Calculations on a Si atom (bonded to 2 H and 2 Cl) of intact adsorbed SiH2Cl2 on bare β-Si3N4(10-10) (coverage 0.76 per nm²) with HSE06 ΔSCF on r²SCAN+rVV10 geometries (remark: not checked against measurements; at best metastable, as a reacted form is lower) yield a Si 2p3/2 core-level shift (CLS) referenced to Si with 2 H and 2 Cl neighbors in the free SiH₂Cl₂ molecule of -0.28 eV.

With PBEsol ΔSCF on r²SCAN+rVV10 geometries, we obtain for a Si atom (in Cl2Si; bonded to 2 Cl, and to 2 Ge of the surface) of the adsorbed product of the step SiCl3* → SiCl2* + Cl* (earlier: Si2Cl6 dissociates at its bond to SiCl3; SiCl3 = trichlorosilyl) on bare Ge(100), with buckled dimers (p(2×2)) (coverage 0.78 per nm²) (remark: not checked against measurements; the product may have lower forms) a Si 2p3/2 binding energy shift relative to Si bonded to 3 Cl and Si in gas-phase Si₂Cl₆ of -3.24 eV.

Calculations on a Si atom (in Cl5Si2; bonded to 2 Cl and Si, and to 2 O of the surface) of the adsorbed product of the step O-H* + Si2Cl6 → O-Si(SiCl3)Cl2* + HCl (SiCl3 = trichlorosilyl) on hydroxylated (111) surface of bixbyite-type In₂O₃ with a bridging OH coverage of 3.4 nm⁻² (adsorbed at a surface density of 0.56 × 10¹⁴ per cm²) with PBEsol ΔSCF on r²SCAN+rVV10 geometries (remark: not checked against measurements; the product may have lower forms) yield a Si 2p3/2 binding energy shift relative to Si bonded to 3 Cl and Si in gas-phase Si₂Cl₆ of -2.58 eV.

With HSE06 ΔSCF on r²SCAN+rVV10 geometries, we obtain for a Si atom (bonded to 2 Cl and Si, and to 2 O of the surface) of intact adsorbed Si2Cl6 on hydroxylated monoclinic ZrO2(-111), with 4.5 bridging OH per nm² (coverage 0.75 per nm²) (remark: not checked against measurements; partly dissociated, with a bond stretched by over 18%; a bond of the surface opens) a Si 2p3/2 binding energy shift relative to Si bonded to 3 Cl and Si in gas-phase Si₂Cl₆ of -2.18 eV.

Calculations on a Si atom (bonded to 3 H, and to O of the surface) of intact adsorbed SiH4 on hydroxylated (0001) surface of wurtzite ZnO with 5.6 bridging OH groups per nm² (adsorbed at a surface density of 0.92 × 10¹⁴ per cm²) with r²SCAN ΔSCF on r²SCAN+rVV10 geometries (remark: not checked against measurements; the slab has an unscreened polarization field; at best metastable, as a reacted form is lower; a bond of the surface opens) yield an EB(Si 2p3/2) − EB(Si 2p3/2 of Si bonded to 4 H in gas-phase SiH₄) of -2.85 eV, a Si 2p3/2 initial-state shift vs. Si bound to 4 H in SiH₄(g) of -0.84 eV and a Si 2p3/2 final-state shift (screening part only) vs. Si bonded to 4 H in SiH₄(g) of -2.01 eV.

Calculations on a Si atom (in CH3Cl2Si; bonded to C and 2 Cl, and to Ti of the surface) of reacted SiMeCl3 (split into CH3Cl2Si (on Ti) and Cl (on Ti)) on clean TiN(100) surface (adsorbed at a surface density of 0.86 × 10¹⁴ per cm²) with RPBE ΔSCF on r²SCAN+rVV10 geometries (remark: not checked against measurements; other products may be lower) yield a core-level Si 2p3/2 binding-energy shift (relative to Si bonded to C and 3 Cl in gaseous SiMeCl3, after adding the adsorbate-free surface's work function) of -5.17 eV.

Calculations on a Si atom (bonded to 3 C and Cl) of intact adsorbed SiMe3Cl on clean Pt(111) (adsorbed at a surface density of 0.94 × 10¹⁴ per cm²) with r²SCAN ΔSCF on r²SCAN+rVV10 geometries (remark: not checked against measurements; at best metastable, as a reacted form is lower) yield a vacuum-referenced Si 2p3/2 binding-energy shift (work function of the adsorbate-free surface added) vs. Si bonded to 3 C and Cl in gas-phase trimethylsilyl chloride of -0.44 eV, an initial-state part of the Si 2p3/2 shift (relative to Si bonded to 3 C and Cl in gaseous SiMe3Cl, after adding the adsorbate-free surface's work function) of 1.32 eV and a final-state (screening) part of the Si 2p3/2 shift (relative to Si bonded to 3 C and Cl in gaseous SiMe3Cl, after adding the adsorbate-free surface's work function) of -1.76 eV.

Calculations on a Si atom (in a molecule with no bond to the surface; bonded to 4 C) of intact adsorbed SiMe4 on InGaZnO₄ (amorphous, bare surface) (adsorbed at a surface density of 0.86 × 10¹⁴ per cm²) with PBEsol ΔSCF on r²SCAN+rVV10 geometries (remark: not checked against measurements; one small patch, and a learned potential made the glass) yield a core-level Si 2p3/2 binding-energy shift (relative to Si bonded to 4 C in gaseous SiMe4) of 0.38 eV.

With r²SCAN ΔSCF on r²SCAN+rVV10 geometries, we obtain for a Si atom (in a molecule with no bond to the surface; bonded to O and 3 C) of intact adsorbed SiMe3(OH) on amorphous SiO2 with 4.1 OH per nm² (coverage 0.69 per nm²) (remark: not checked against measurements; one small patch, and a learned potential made the glass; the surface is metastable, as it has a lower form) a core-level Si 2p3/2 binding-energy shift (relative to Si bonded to O and 3 C in gaseous SiMe3(OH)) of -0.28 eV, an initial-state part of the Si 2p3/2 shift (relative to Si bonded to O and 3 C in gaseous SiMe3(OH)) of 0.43 eV and a final-state (screening) part of the Si 2p3/2 shift (relative to Si bonded to O and 3 C in gaseous SiMe3(OH)) of -0.71 eV.

Calculations on a Si atom (in C3H9Si; bonded to 3 C, and to O of the surface) of the adsorbed product of the step O-H* + SiMe3(NMe2) → O-SiMe3* + HNMe2 on Al₂O₃(0001) (α phase, hydroxylated, terminal OH: 5.1 nm⁻², bridging OH: 5.1 nm⁻²) (adsorbed at a surface density of 0.73 × 10¹⁴ per cm²) with HSE06 ΔSCF on r²SCAN+rVV10 geometries (remark: not checked against measurements; the product may have lower forms) yield a Si 2p3/2 binding energy shift with respect to Si bound to one N and 3 C in gaseous (dimethylamino)trimethylsilane of -0.12 eV.

Calculations on a Si atom (bonded to H and 3 N) of intact adsorbed SiH(NMe2)3 on clean GaAs(110) surface (adsorbed at a surface density of 0.74 × 10¹⁴ per cm²) with PBEsol ΔSCF on r²SCAN+rVV10 geometries (remark: not checked against measurements) yield a Si 2p3/2 core-electron binding-energy shift relative to Si with H and 3 N neighbours in gas-phase SiH(NMe2)3 of 0.53 eV.

Calculations on a Si atom (bonded to 4 Cl) of intact adsorbed SiCl4 on bare W(110) (coverage 0.88 per nm²) with PBEsol ΔSCF on r²SCAN+rVV10 geometries (remark: not checked against measurements; at best metastable, as a reacted form is lower) yield a work-function-corrected Si 2p3/2 binding energy shift vs. Si with 4 bonded Cl neighbours in SiCl₄ vapour (Φ of the adsorbate-free surface added) of -2.09 eV.

With RPBE ΔSCF on r²SCAN+rVV10 geometries, we obtain for a Si atom (in SiH; bonded to H, and to 3 Pd of the surface) of the adsorbed product of the step SiH4 → SiH3* + H* on clean Pd(111) (adsorbed at a surface density of 0.95 × 10¹⁴ per cm²) (remark: not checked against measurements; the product may have lower forms) a work-function-corrected Si 2p3/2 binding energy shift vs. Si with 4 bonded H neighbours in SiH₄ vapour (Φ of the adsorbate-free surface added) of -2.13 eV.

Calculations on a Si atom (in C4H11O3Si; bonded to 3 O, and to 2 O of the surface) of the adsorbed product of the step O-Si(OEt)3* + H2O → O-Si(OH)(OEt)2* + EtOH (earlier: Si(OEt)4 binds at O-H and loses OEt as EtOH) on HfO₂(-111) (monoclinic, hydroxylated, 2.3 terminal OH nm⁻² + 2.3 bridging OH nm⁻²) (adsorbed at a surface density of 0.76 × 10¹⁴ per cm²) with HSE06 ΔSCF on r²SCAN+rVV10 geometries (remark: not checked against measurements; the product may have lower forms) yield a core-level Si 2p3/2 binding-energy shift (relative to Si bonded to 4 O in gaseous Si(OEt)4) of -0.25 eV.

Calculations on a Si atom (in Cl4Si2; bonded to 2 Cl and Si, and to N of the surface; one of 2 alike) of reacted Si2Cl6 (split into Cl4Si2 (on Al and N) and 2 × Cl (on Al)) on clean AlN(10-10) surface (adsorbed at a surface density of 1.08 × 10¹⁴ per cm²) with PBEsol ΔSCF on r²SCAN+rVV10 geometries (remark: not checked against measurements; other products may be lower) yield a Si 2p3/2 binding energy shift relative to Si bonded to 3 Cl and Si in gas-phase Si₂Cl₆ of -1.63 eV.

With HSE06 ΔSCF on r²SCAN+rVV10 geometries, we obtain for a Si atom (in Cl5Si2; bonded to 2 Cl and Si, and to O of the surface) of the adsorbed product of the step O-H* + Si2Cl6 → O-Si(SiCl3)Cl2* + HCl (SiCl3 = trichlorosilyl) on GaN(0001) with three OH and one H₂O per four outermost Ga atoms, one on each (adsorbed at a surface density of 0.95 × 10¹⁴ per cm²) (remark: not checked against measurements; the slab has an unscreened polarization field; the surface is metastable, as it has a lower form; the product may have lower forms) a Si 2p3/2 binding energy shift relative to Si bonded to 3 Cl and Si in gas-phase Si₂Cl₆ of -2.00 eV.

Calculations on a Si atom (in Cl5Si2; bonded to 3 Cl and Si) of the adsorbed product of the step O-H* + Si2Cl6 → O-Si(SiCl3)Cl2* + HCl (SiCl3 = trichlorosilyl) on hydroxylated (001) face of anatase-phase TiO₂ bearing 4.7 terminal OH groups per square nanometer (adsorbed at a surface density of 0.78 × 10¹⁴ per cm²) with PBEsol ΔSCF on r²SCAN+rVV10 geometries (remark: not checked against measurements; the real surface's full reconstruction is left out; the product may have lower forms) yield a Si 2p3/2 binding energy shift relative to Si bonded to 3 Cl and Si in gas-phase Si₂Cl₆ of -1.14 eV.

Calculations on a Si atom (bonded to 2 H and 2 N) of intact adsorbed SiH2(NEt2)2 on bare Ru(0001) (coverage 0.63 per nm²) with r²SCAN ΔSCF on r²SCAN+rVV10 geometries (remark: not checked against measurements; at best metastable, as a reacted form is lower; a charge-transfer final state, so the main line may lie higher) yield a core-level Si 2p3/2 binding-energy shift (relative to Si bonded to 2 H and 2 N in gaseous SiH2(NEt2)2, after adding the adsorbate-free surface's work function) of 0.07 eV and a final-state (screening) part of the Si 2p3/2 shift (relative to Si bonded to 2 H and 2 N in gaseous SiH2(NEt2)2, after adding the adsorbate-free surface's work function) of -1.61 eV.

With PBEsol ΔSCF on r²SCAN+rVV10 geometries, we obtain for a Si atom (bonded to 2 H and 2 N, and to 4 Mo of the surface) of intact adsorbed SiH2(NEt2)2 on clean Mo(110) (adsorbed at a surface density of 0.65 × 10¹⁴ per cm²) (remark: not checked against measurements; at best metastable, as a reacted form is lower) a core-level Si 2p3/2 binding-energy shift (relative to Si bonded to 2 H and 2 N in gaseous SiH2(NEt2)2, after adding the adsorbate-free surface's work function) of -0.65 eV.